Compound; System; Functional; Remark; Result
C at the Σ13 (510)[001] symmetric tilt grain boundary in bcc W; one solute atom per 0.77 nm²; DFT (r2SCAN); "only its sign was checked against measurements; the fracture surfaces are metastable"; "Rice-Wang ΔW_sep per solute, most favorable free-surface site on either side of the fracture (< 0 embrittling) -0.70 eV; change in work of separation per unit area (solute at its most stable site on either fracture surface) -0.15 J/m2"
MoO2Br2* on CH3-precovered Si-terminated t-MoSi2(112) (6.5 CH3 per nm²); periodic surface cell of 1.24 square nanometres; rev-vdW-DF2; "the surface itself rearranges; the layer rearranges into a higher form than its reference, and a lower one may exist; it may split as it lands; the layer has a lower arrangement that the search missed; may include a further rebuilding of the surface"; "shortest Mo–Si bond length between adsorbate and surface 2.48 angstrom; shortest Mo-Mo bond length at the adsorbate/surface interface 2.81 angstrom; shortest Br–Si bond length between adsorbate and surface 2.39 angstrom; shortest O–Si bond length between adsorbate and surface 1.74 angstrom; shortest O–Mo bond length between adsorbate and surface 2.23 angstrom; longest molybdenum-bromine bond length in the adsorbate 2.85 angstrom"
aqueous-phase Si–H bond scission by H2O with NH3 assistance in the Si model cluster Si(SiH3)2F-H; microsolvated by 3 extra waters, 1 mol/L etchant, associative route; DLPNO-CCSD(T)/CBS//B3LYP-D4 plus ωB97M-V/SMD solvation; this method missed its lab check; "Gibbs free energy of association of the separated reactants into the reactant complex at 25 °C 30.1 kJ mol⁻¹; Gibbs free energy difference ΔG at 25 °C of transition state 1 (Si-O formation accompanied by H transfer) with respect to the sum of the isolated reactants 40.8 kJ mol⁻¹; free energy ΔG of the reaction intermediate referenced to infinitely separated reactants (adduct, 25 °C) 31.4 kJ mol⁻¹; G(TS2) − G(separated reactants) for the Si–H bond-breaking and H-transfer step at 25 °C 67.7 kJ mol⁻¹; ΔG of the product complex vs. separated reactants (25 °C) -59.7 kJ mol⁻¹"
gas-phase dissociative electron attachment e⁻ + VCl3(OtBu) → VCl2(OtBu) + Cl⁻; -; r²SCAN-D4//ωB97X-D3(BJ); not checked against measurements; thermochemical reaction threshold ΔE(0 K) -0.03 eV
periclase (MgO); Be at the Mg position, uncharged defect, beryllium relaxed away from the ideal site; r²SCAN + T-matrix; not checked against measurements; lowest resonant phonon-scattering frequency, sharp or broad, from the scattering phase shifts 7.2 THz
Si(OSiH3)2(SiH3)-H + H2O2 + HF reaction in water oxidizing the Si-H bond (cluster model of silicon's native oxide); multi-step oxidation pathway, 3 extra explicit waters, 1 mol L⁻¹ pre-associated etchant; r²SCAN-D4/SMD//B3LYP-D4; this method missed its lab check; "Gibbs energy of activation at 25 °C taken as the largest increase from the reactants or any preceding minimum 77.2 kJ mol⁻¹; log10 of the Eyring rate constant per bond (s⁻¹) at 25 °C and 1 M preassociated etchant -0.7"
CuCl(110) facet; reaction Cu* + PMe3(g) → Cu(PMe3)* at a top Cu atom (originally bonded to 3 Cl), in-plane supercell area: 1.60 nm2; RPBE//r²SCAN+rVV10; "not checked against measurements; the whole slab distorted, so it may not be the real surface"; reaction energy of the ligand's uptake -0.68 eV
gaseous SiF2(OSiMe3); name: difluoro(trimethylsiloxo)silicon; binary-encounter-Bethe (BEB) theory on G0W0 levels//ωB97X-D3(BJ); not checked against measurements; "70 eV total electron ionisation (EI) cross-section 18.3 Å²; 100 eV total electron ionisation (EI) cross-section 18.2 Å²; 200 eV total electron ionisation (EI) cross-section 14.9 Å²; 500 eV total electron ionisation (EI) cross-section 8.97 Å²; 1000 eV total electron ionisation (EI) cross-section 5.50 Å²"
Ru(0001) (clean surface); N atom (bonded to C and W, and to Ru of the surface) of intact adsorbed W(NtBu)2(NMe2)2, θ = 0.63 nm⁻²; RPBE ΔSCF on r²SCAN+rVV10 geometries; "not checked against measurements; partly dissociated, with a bond stretched by over 18%; at best metastable, as a reacted form is lower"; core-level N 1s binding-energy shift (relative to N bonded to C and W in gaseous W(NtBu)2(NMe2)2, after adding the adsorbate-free surface's work function) 0.03 eV
Al2O3/As-terminated In0.5Ga0.5As(001); "O atom (bonded to 1 H at 0.96 Å and 2 Al at 1.76 to 1.98 Å; bonded to the added H; 1.3 Å into the amorphous Al2O3 from the interface) at interstitial H (charge +1; 0.3 Å into the amorphous Al2O3 from the interface) in a stack"; HSE06 ΔSCF; "atoms' shifts narrowly missed their lab check; one small model of the interface; the alloy is an ordered stand-in; includes a wider rearrangement of the stack"; O 1s core-electron binding energy shift (ΔCEBE), zeroed at the interior average of the amorphous Al2O3 film without the defect 1.40 eV
H diffusion along the Σ17 (530)[001] symmetric tilt grain boundary in bcc Mo; -; RPBE; the same calculation in r2SCAN missed its lab check; "H_i migration barrier, [001] direction 0.28 eV; H_i migration barrier, [3-50] direction 0.68 eV"
N on Si's site near the interface of SiO2 on Si0.75Ge0.25(001) strained to Si; Si0.75Ge0.25 side of interface 1, d = 3.8 Å; TASK; "one site in one model; shallow levels aren't counted"; "stable defect charge at E_F − E_V = 0, with E_V that of Si0.75Ge0.25 0.00 e; stable charge state at the CBM of Si0.75Ge0.25 -1 e"